rev-vdW-DF2 predicts that an ordered monolayer of the carboxylic acid C13H10O2 (R-COOH → RCOO* + ½ H2, R = biphenyl-4-yl) on pristine (111) facet of Ir (molecular coverage 3.93 nm⁻², 2 per periodic cell) (remark: this kind of calculation missed its lab check) has a monolayer thickness (from the uncoated surface's top atom to the molecules', not counting H) of 11.2 Å.
PBE0-D3(BJ)//ωB97X-D3(BJ) gives the gas-phase formation of Nb(CH3O)(CH3)3Cl and HCl from Nb(CH3)3Cl2 and CH3OH by protonolysis (remark: the same calculation in ωB97M-V missed its lab check on transition metals' reaction enthalpies) a reaction enthalpy at 298 K of -9.2 kJ/mol.
r2SCAN+rVV10 predicts that the reaction O-H* + SiF4 → O-SiF3* + HF (first ligand exchange) on α-cristobalite SiO2(101) surface with 4.9 single silanol groups/nm² (in-plane supercell area of 1.63 nm²) has a lower bound on the transition state's imaginary frequency of 231 cm-1.
r2SCAN+rVV10//rev-vdW-DF2 gives bond scission SiH2Cl2* → SiHCl2* + H* on Ru/Si-terminated CsCl-structure RuSi(110) bearing 3.1 coadsorbed PF3 per nm² (in-plane cell area 0.97 nm²) (remark: not checked against measurements; it may split as it lands) a reaction energy (each species adsorbed separately) of -0.21 eV.
r2SCAN+rVV10//rev-vdW-DF2 gives the elementary step Mo(NH3)(PF3)2* → Mo(NH3)(PF3)* + PF3* on the Mo/N termination of β-Mo2N(001) (remark: this method puts whole depositions too far uphill) a reaction energy (each species adsorbed separately) of 0.69 eV.
harmonic transition-state theory on optB88-vdW//rev-vdW-DF2 gives the reaction Cu(hfac)(cod)* → Cu(CF3C(O)CC(CF3)O)(cod)* + H* on Al-terminated θ-CuAl2(001) precovered with 13.7 H per nm² (1.83 nm² cell, cod: 1,5-cyclooctadiene, hfac: hexafluoroacetylacetonate) (remark: the same calculation in rev-vdW-DF2 missed its lab check on clean surfaces' barriers; the surface itself rearranges; the layer rearranges into a higher form than its reference, and a lower one may exist; an adsorbed state may be short-lived; it may split as it lands; may include a further rebuilding of the surface; may be too fast, as any rise to the separated fragments isn't counted) a log10 of the forward rate constant in s⁻¹ (200 °C) of -17.3, a log10 of the forward rate constant in s⁻¹ (300 °C) of -12.1 and a log10 of the forward rate constant in s⁻¹ (400 °C) of -8.4.
binary-encounter-Bethe (BEB) theory on G0W0 levels//ωB97X-D3(BJ) predicts that gaseous Mg(O2CH) (name: (formato)magnesium) (remark: not checked against measurements) has an electron-impact ionization rate coefficient (Maxwellian electrons, kT = 2 eV) of 7.1e-16 m³/s, an electron-impact ionization rate coefficient (Maxwellian electrons, kT = 3 eV) of 3.5e-15 m³/s, an electron-impact ionization rate coefficient (Maxwellian electrons, kT = 5 eV) of 1.6e-14 m³/s and an electron-impact ionization rate coefficient (Maxwellian electrons, kT = 10 eV) of 6.4e-14 m³/s.
HSE06 hybrid DFT gives In on Hf's site next to Nb on Hf's site in monoclinic HfO2 in P21/c (net spin 1 μB at charge -1 and 2 μB at charge -2, in a metastable form at charge -1) (remark: the pair isn't bound at some charges; such barriers missed their lab check, and real ones can be far lower) a classical capture barrier from the configuration-coordinate curves (electron capture at charge -1) of 0.00 eV and a Marcus capture barrier (electron capture at charge -1) of 0.00 eV.
ωB97X-D3(BJ) predicts that the gas-phase protolysis Pt(CH3)(NH2)(cod) + NH3 → Pt(NH2)2(cod) + CH4 (cod: 1,5-cyclooctadiene) has an activation entropy at 298 K and 1 bar (from separated reactants, singlet path) of -158.2 J/(mol K) and a zero-point contribution to the activation enthalpy (from separated reactants, singlet path) of -6.6 kJ/mol.
r2SCAN on HSE06 geometries gives Os on Ga's site in wurtzite GaN in P63mc (charge +2, spin 1/2, about Cs symmetry) a net spin on all the Ga atoms of 0.09 electrons, a net spin on all the N atoms of 0.33 electrons and a net spin on all the Os atoms of 0.58 electrons.
r2SCAN on HSE06 geometries gives As on C's site next to Mg on C's site in C in Fd-3m (charge 0, spin 1/2, about C3v symmetry, nucleus: C with 3 C at 1.52 to 1.53 Å and 1 As at 1.83 Å, 1.83 Å from the atom with the most spin, mean of 3 alike) (remark: in a test radical the isotropic part was over 25% off the all-electron value) an isotropic ¹³C hyperfine coupling a of 11.0 MHz and an axial ¹³C hyperfine coupling b (A∥ = a + 2b) of 2.68 MHz.
HSE06 on r2SCAN geometries gives an O atom (bonded to 3 In at 2.04 to 2.06 Å) in amorphous InZnO_x (In/Zn = 2/1) (defect-free, melt-quenched sample 7) (remark: such values missed their lab check; a learned potential made the glass) a quadrupole coupling C_Q of ¹⁷O of 5.20 MHz.
r2SCAN meta-GGA predicts that H diffusion along the (10-12)[1-210] symmetric tilt grain boundary in hcp Ru (remark: this method missed its lab check) has an activation energy including any defect formation (along [1-210]) of 0.29 eV, an activation energy including any defect formation (along [10-1-1]) of 0.76 eV, an activation energy in the easiest direction minus the bulk's of -0.23 eV and an activation energy in the easiest direction minus the bulk's, plus the segregation energy of -0.32 eV.
LC-ωPBE predicts that a Si dangling bond (backed by three O) near the interface of SiO2 on Si(001) (model 2) (2.6 Å into the amorphous SiO2 from interface 1, total charge 0, reaction: Si• + H2O → Si-OH + H) (remark: one path at one site in one model; the bonds that change differ from those named; the products have a lower arrangement; not checked against measurements) has a reverse barrier of 1.26 eV.
rev-vdW-DF2 predicts that the reaction Ni(tmeda)Cl2* → Ni(tmeda)Cl* + Cl* on Ni/Si-terminated NiSi(111) precovered with 5.2 Cl per nm² (1.54 nm² cell, tmeda: tetramethylethylenediamine) (remark: this method missed its lab check on clean surfaces' barriers; the layer rearranges into a higher form than its reference, and a lower one may exist; the search may have missed a lower arrangement of the layer; it binds differently on the clean surface) has an energy of the transition state less that on the clean surface, both relative to the gas of 0.95 eV.
r2SCAN+rVV10 with HSE06 band edges gives interstitial Mo in stibnite Sb2S3 in Pnma (in the growth that favours it most, with chemical potentials relative to the elements of -1.92 eV for Mo) (remark: a lower state may be missing; not checked against measurements) a formation energy with Fermi level at valence band top (charge +5) of -1.32 eV, a formation energy with Fermi level at valence band top (charge +4) of -0.79 eV, a formation energy with Fermi level at valence band top (charge +3) of -0.24 eV, a formation energy with Fermi level at valence band top (charge +2) of 1.16 eV, a formation energy with Fermi level at valence band top (charge +1) of 2.69 eV and a formation energy with Fermi level at valence band top (charge -1) of 4.77 eV.
HSE06-D3(BJ)//r2SCAN+rVV10 gives the reaction Ga(DME)* + 3 F* → Ga vacancy + GaF3(DME)(g) (DME = 1,2-dimethoxyethane) at a top Ga atom (originally bonded to 5 F) on fivefold site of GaF3(01-12) (surface area of 2.01 nm² per cell) (remark: not checked against measurements) a desorption energy of the etch product of 4.54 eV.
HSE06 ΔSCF on r2SCAN+rVV10 geometries gives a Cl atom (in Cl3Ta; bonded to Ta; accepting an H bond from O; one of 2 alike) of the adsorbed product of the step O-H* + O-TaCl4* → (O)2TaCl3* + HCl (earlier: TaCl5 binds at O-H and loses Cl as HCl) on hydroxylated α-Al2O3(0001) surface with 15.3 bridging OH groups per nm² (θ = 0.73 nm⁻²) (remark: not checked against measurements; the product may have lower forms) a core-level Cl 2p3/2 binding-energy shift (relative to Cl bonded to Ta in gaseous TaCl5, a mean over 5 such atoms) of -3.39 eV.
HISS predicts that fluorine substituting for oxygen in amorphous indium gallium oxide with In:Ga = 1:2 (O site, originally CN = 3 with r(O–Ga) = 1.87, 1.88, 2.04 Å) (remark: a learned potential made the glass; not checked against measurements; one site in one model; includes a lasting rearrangement of the glass) has a Fermi level, counted upwards from the conduction band minimum, at which the ion takes two electrons and parts into a neutral O vacancy and a distant ion (charge +1) of 0.38 eV.
r2SCAN meta-GGA gives a Ga-site vacancy close to the Al2SiO5/GaN(0001) interface (4.1 Å into the GaN from interface 2, the N face, (000-1), of GaN against Al2SiO5, at a site bonded to 4 N, Fermi level at the VBM of GaN, against α-Ga) (remark: one site in one model; includes a wider rearrangement of the stack; an unsure charge correction; not checked against measurements) a formation energy (charge +4) of 6.36 eV.
harmonic transition-state theory on RPBE//rev-vdW-DF2 predicts that the reaction Al(N(CH3)2)2(MeCp)* → Al(N(CH3)2)(MeCp)* + N(CH3)2* on Al-terminated D023-ZrAl3(110) has a log10 of the forward rate constant in s⁻¹ (200 °C) of 9.6, a log10 of the forward rate constant in s⁻¹ (300 °C) of 10.3, a log10 of the forward rate constant in s⁻¹ (400 °C) of 10.7, a log10 of the backward rate constant in s⁻¹ (300 °C, per site at unit coverages) of 0.8 and a log10 of the reaction probability per collision from the gas (300 °C) of -3.0.
HSE06-D3(BJ)//r2SCAN+rVV10 predicts that the reaction GeCl4(g) → GeCl3* + Cl* (dissociative adsorption) at the two atoms of one dimer (bare Ge and bare Ge) on Cl/Ge(001)-(2×1), Cl-covered everywhere but the reaction site (A = 2.56 nm² per surface cell) (remark: r2SCAN+rVV10 missed its lab check on barriers) has an activation barrier (from the adsorbed state) of 0.56 eV, a transition-state energy (relative to the separated reactants) of -0.26 eV, a reverse barrier of 1.76 eV and an overall barrier (largest rise from any state to a later one) of 0.56 eV.
ωB97X-D3(BJ) predicts that gaseous TeH(NEt2) (name: (diethylamido)hydridotellurium) has a Hirshfeld charge on the Te atom of 0.12 e, a Hirshfeld charge on the lone H on the central Te of -0.02 e and a Hirshfeld charge on the diethylamido ligand of -0.10 e.
ωB97X-D3(BJ) gives the pre-reaction complex of the gas-phase protolysis Ga(C2H5)2(OH) + H2O → Ga(C2H5)(OH)2 + C2H6 (singlet state) a H-C distance (bond that the reaction forms) of 3.13 Å and a H-C Mayer bond order (bond that the reaction forms) of 0.00.